Crystal	Symmetry	Case	Theory	Remark	Result
CO* adlayer on TiSi(210) (Si termination, b < c < a)	-	cell cross-section 0.97 nm^2	r2SCAN+rVV10//rev-vdW-DF2	not checked against measurements	average chemisorption or physisorption energy per adsorbate at 1.0 per nm², negative if bound -1.45 eV; average chemisorption or physisorption energy per adsorbate at 2.1 per nm², negative if bound -1.47 eV; average chemisorption or physisorption energy per adsorbate at 4.1 per nm², negative if bound -1.38 eV; average chemisorption or physisorption energy per adsorbate at 6.2 per nm², negative if bound -1.34 eV; average chemisorption or physisorption energy per adsorbate at 8.2 per nm², negative if bound -1.32 eV; average chemisorption or physisorption energy per adsorbate at 9.2 per nm², negative if bound -1.26 eV
gas-phase reaction SiBr(NMe2)3 → SiBr(NMe2)2 + NMe2	-	-	a collision-limit estimate on r2SCAN-D4//PBE0-D3(BJ)	not checked against measurements	log₁₀ of the upper-bound high-pressure-limit rate coefficient in s⁻¹ at 200 °C -20.3; log₁₀ of the upper-bound high-pressure-limit rate coefficient in s⁻¹ at 300 °C -13.3; log₁₀ of the upper-bound high-pressure-limit rate coefficient in s⁻¹ at 400 °C -8.3
wurtzite ZnO	-	magnesium atom occupying a zinc lattice site (Mg_Zn), defect charge q = 0, n_def = 1 × 10^20 cm^-3, orientation-averaged	PBEsol (partly with r2SCAN force constants) + T-matrix and Boltzmann transport	the same calculation in r2SCAN missed its lab check	κph at 300 K for a 20 nm phonon-boundary scattering length 9.61 W/m·K; κph at 300 K for a 100 nm phonon-boundary scattering length 18.6 W/m·K; κph at 300 K for a 1000 nm phonon-boundary scattering length 31.1 W/m·K
amorphous In-Ga-Zn oxide (In:Ga:Zn = 2:3:1)	-	Ga atom (bonded to 4 O; to 5 O without the defect; 2.44 Å from the defect) at an O vacancy (charge +2; the missing O was bonded to 2 Ga and 1 Zn; nearest metals Zn at 1.6 Å, Ga at 2.4 Å, Ga at 2.7 Å, Zn at 3.5 Å and Ga at 3.5 Å)	r2SCAN	not checked against measurements; a learned potential made the glass; without the cell's charged background, about 0.2 eV higher per unit of positive charge; with the core hole its sign may differ	Ga 1s binding energy shift in the initial-state approximation, relative to the Ga mean in the pristine film -0.34 eV; change in the atom's initial-state Ga 1s binding energy on introducing the defect -0.23 eV
2×1-reconstructed clean Si(001)	-	reaction Si2H6(g) → Si2H5* + H* (dissociative adsorption; Si2H5 goes to the Ga atom and H to the Si atom) at the two atoms of one dimer (bare Si and bare Ga), periodic surface cell, 2.36 nm²	r2SCAN+rVV10	not checked against measurements	adsorption energy prior to reaction, negative for binding -0.57 eV; best-site reaction energy, separated reactants to product (best of the sites found) -1.90 eV
oxygen-deficient ferroelectric o-phase HfO2 (Pca2_1), uncompensated, O-site vacancy fraction 3.12%	-	stress-free Hf32O62 cell, monodomain, 1 = long axis, 3 = polarization direction with fluorite as the nonpolar reference	r2SCAN	not checked against measurements	e33 -1.49 C/m²; e31 -1.62 C/m²; e32 -1.40 C/m²; e15 -0.24 C/m²; e24 0.64 C/m²
an N dangling bond (backed by two Si) near the interface of Si3N4 on the polar faces of Al0.25Ga0.75N	-	3.3 Å into the amorphous Si3N4 from interface 2, the N face, (000-1), of Al0.25Ga0.75N against Si3N4, total charge 0, reaction: N• + H2 → N-H + H	LC-ωPBE	one path at one site in one model; the released atom ends up bonded, not free; an end point may not be fully relaxed; more than one step, with one saddle converged; the reactants have a lower arrangement; not checked against measurements	activation barrier in the forward direction 0.60 eV
gas-phase bond fission of CF3CH2OH yielding CF3CHOH + H	-	parent molecule: 2,2,2-trifluoroethanol	PBE0-D3(BJ)//ωB97X-D3(BJ)	not checked against measurements	bond dissociation energy (BDE) at 0 K 3.88 eV
the product complex of the gas-phase abstraction MoF5 + CH3 → MoF4 + CH3F	-	triplet	ωB97X-D3(BJ)	-	length of the Mo–F bond that is cleaved in the reaction 2.28 Å; Mayer bond order of the Mo–F bond broken in the reaction 0.18; C–F distance (bond formed in the reaction) 1.42 Å; bond order (Mayer) of the C–F bond formed on going from reactants to products 0.75
the aqueous reaction H2O + SiHBr(SiH3)2 → HBr + SiH(OH)(SiH3)2	-	undissociated molecules at 1 mol/L in pure water, no explicit solvent	r2SCAN-D4/SMD//B3LYP-D4	checked against only a few measurements	reaction free energy at 25 °C 17.7 kJ/mol
CHOH(a) → CH(a) + OH(a) on the copper (111) surface	-	-	RPBE//rev-vdW-DF2	-	activation barrier relative to the adsorbed reactant 1.18 eV
splitting of surface-bound MoF into surface-bound Mo and F atoms on (10-11)-oriented, Si-terminated hexagonal MoSi2	-	-	r2SCAN+rVV10//rev-vdW-DF2	the same calculation in rev-vdW-DF2 missed its lab check; the saddle has no imaginary mode on a rigid slab; an earlier saddle may be higher	activation barrier relative to the adsorbed reactant 1.10 eV
neutral Sn atom interacting with a neutral Tl atom in vacuum	-	different orbitals for different spins, lowest state found	scalar-relativistic r2SCAN	-	⟨S²⟩(R = 2.6 Å) 3.76
ZrO2 (Pca2₁) doped with Ce at 9.38% of the cation sublattice	-	cell and ions relaxed to zero stress, single Zr29Ce3O64 SQS cell, single-domain state, 1 along the long axis, 3 along P measured from the fluorite phase	PBEsol	not checked against measurements	elastic stiffness constant C11 346 GPa; elastic stiffness constant C22 369 GPa; elastic stiffness constant C33 360 GPa; elastic stiffness constant C23 131 GPa; elastic stiffness constant C13 116 GPa; elastic stiffness constant C12 143 GPa
InGaZnO4 with an amorphous structure	-	Ga atom (bonded to 4 O; 2.15 Å from the defect) at an O vacancy (charge +2; the missing O was bonded to 1 Ga and 2 Zn; nearest metals Zn at 1.9 Å, Ga at 2.1 Å, Zn at 2.6 Å, Zn at 2.8 Å and Zn at 3.3 Å)	HSE06 on r2SCAN geometries	such values missed their lab check; a learned potential made the glass	C_Q(⁷¹Ga) 36.5 MHz
gas-phase dissociation ZrEtCl2 → ZrEtCl + Cl	-	-	B2GP-PLYP-D3(BJ)//ωB97X-D3(BJ)	not checked against measurements; a ground state's spin is unsure	bond dissociation energy (BDE) at 0 K 5.42 eV
hydroxylated m-HfO2(-111) surface (OH coverage: 2.3 nm⁻² terminal, 2.3 nm⁻² bridging)	-	band of the Si-N stretch of N bonded to two C, Hf and Si (mixed with the skeletal bend at N bonded to two C, Hf and Si; symmetric Si-C stretch of CH3 bonded to Si; one mode per cell) at the reacting site after the step O-H* + SiMe2(NMe2)2 → O-SiMe2(NMe2)* + HNMe2, supercell cross-section 1.3 nm²	PBEsol	such values missed their lab check in r2SCAN+rVV10; the product may have lower forms	harmonic frequency ω 588 cm⁻¹
bare TiN(100) surface	-	ZrCl4 adsorbed, simulation cell cross-section 1.16 nm²	r2SCAN+rVV10	-	dipole moment change per cell upon adsorption (positive end outward = positive) -0.64 e Å; work function change upon adsorption 0.95 eV; vibrational zero-point term in the adsorption energy 0.05 eV; adsorption entropy from harmonic vibrational frequencies at 250 °C and 1 bar -202 J/(mol K)
gas-phase reaction MeCpH → cyclo[C(CH2)CH2CHCHCH] + H	-	MeCpH: 1-methylcyclopentadiene	r2SCAN-D4//PBE0-D3(BJ)	not checked against measurements	ΔH_298K of reaction 313.7 kJ/mol
reactant complex of the gas-phase reaction Hf(N(CH3)2)4 + Si(NH2)4 → Hf(NHSi(NH2)3)(N(CH3)2)3 + HN(CH3)2	-	singlet; second reactant: a molecular model of an amino group; surface modeled: silicon nitride	PW6B95-D3(BJ)//ωB97X-D3(BJ)	not checked against measurements	enthalpy minus the summed enthalpies of the isolated reactants, all at 298 K -82.9 kJ/mol
gas-phase dissociation GaCl2(dmae) → GaCl2 + dmae	-	dmae: 2-dimethylaminoethoxo	PBE0-D3(BJ)//ωB97X-D3(BJ)	not checked against measurements	bond dissociation energy (BDE) at 0 K 4.50 eV
Nb2B3	Cmcm, #63	-	LAK	not checked against measurements	total Fermi surface area, summed over both spins 28.3 Å⁻²; ⟨vF⟩ 7.12 ×10⁵ m/s; DOS at EF 0.270 states/(eV atom)
*AlH(CH3)Cl → *Al(CH3)Cl + *H on the Al/Ni-terminated NiAl(110) facet	-	-	r2SCAN+rVV10//rev-vdW-DF2	the same calculation in rev-vdW-DF2 missed its lab check	activation barrier relative to the adsorbed reactant 0.07 eV; TS energy vs. gas-phase reactant -2.19 eV
an isolated pair of neutral F and Y atoms	-	lowest electronic state found, spin-unrestricted	scalar-relativistic PBE0	unlike r2SCAN's	number of excess majority-spin electrons at a distance of 0.7 Å 2
magnesium and zirconium co-doped GaN, rocksalt phase, at 12.5% and 12.5% of the cation sites, respectively	-	no applied stress, one SQS realization with cell contents Ga36Mg6Zr6N48	LDA	not checked against measurements	a 4.257 Å
Si0.5Ge0.5(100)-(2×1) with one H per dimer atom	-	etch step F2(g) → 2 F (together on the site's own Si), with the surface's Ge-Si and Si-H parted (the first reaction of F2 near the Si-Ge dimer bond of (*Ge)2(*GeH)SiH), initial Ge site coordination: 1 H at 1.54 Å + 3 Si at 2.40/2.41/2.44 Å, A_cell = 1.22 nm²	rev-vdW-DF2//r2SCAN+rVV10	not checked against measurements; one random arrangement of the alloy; other bonds change too	reaction energy relative to the separated reactants -6.97 eV
loss of one F atom from adsorbed Al(CH3)2F to the Ru(0001) surface, leaving Al(CH3)2* and F*	-	-	optB88-vdW//rev-vdW-DF2	the same calculation in rev-vdW-DF2 missed its lab check; only an estimate, as no saddle converged; a reactant or product has no intact minimum	TS energy vs. gas-phase reactant -0.65 eV
the gas-phase dissociation TaEtCl2 → TaEtCl + Cl	-	-	r2SCAN-D4//ωB97X-D3(BJ)	not checked against measurements; a ground state's spin is unsure	bond dissociation energy (BDE) at 0 K 4.86 eV
displacement of 2 H2O from aqueous [Al(H2O)6]³⁺ by one C5H7O2⁻ anion to form [Al(C5H7O2)(H2O)4]²⁺	-	ligand, in any protonation state: acetylacetonate	PBE0-D3(BJ)/SMD//B3LYP-D4 with 12 explicit outer waters	the same calculation in ωB97M-V/SMD missed its lab check; the method's mean absolute error on like measurements is 2.2 log units	log10 of the complex formation constant at 25 °C 15.1
C	Fd-3m, #227	substitutional selenium atom (Se_C), charge state q = 0	HSE06	from a small supercell, whose images affect the defect strongly; rough, as an atom is too loosely held to be harmonic; rough, as it relaxed to another structure than r2SCAN's; that move may be an artifact of one k-point; rough, as its distortion may be an artifact of one k-point	minimum principal value of the onsite force-constant tensor Φii of the selenium atom 31.8 eV/Å²; on-site force constant of Se along the intermediate principal axis 46.5 eV/Å²; on-site force constant of Se along the stiffest direction 47.3 eV/Å²
low quartz (SiO2)	-	complex formed by a germanium atom occupying a silicon lattice site and a silicon vacancy (Ge_Si–V_Si), q = 0	r2SCAN	such values missed their lab check; the frozen core may make Si's shifts 10 to 20% too large	initial-state Si 2p core-level binding energy shift relative to the pristine crystal for an atom 2.5 Å from the defect center 0.38 eV; initial-state Si 2p core-level binding energy shift relative to the pristine crystal for an atom 3.7 Å from the defect center 0.26 eV; initial-state Si 2p core-level binding energy shift relative to the pristine crystal for an atom 3.8 Å from the defect center 0.22 eV; initial-state Si 2p core-level binding energy shift relative to the pristine crystal for an atom 4.4 Å from the defect center -0.28 eV; initial-state Si 2p core-level binding energy shift relative to the pristine crystal for an atom 4.6 Å from the defect center 0.37 eV; initial-state Si 2p core-level binding energy shift relative to the pristine crystal for an atom 5.2 Å from the defect center 0.38 eV
free-standing (100) slab of tetragonal (P42/nmc) Hf0.5Zr0.5O2 with 8 cation layers	-	clean (2×1) surface unit cell, Hf planes alternating with Zr planes, indexed to a 3.6 × 3.6 × 5.2 Å bulk cell	one-shot HSE06 on r2SCAN+rVV10 orbitals and geometries	not checked against measurements	relative energy of the parent bulk polymorph, referenced to bulk monoclinic P21/c 125.5 meV per cation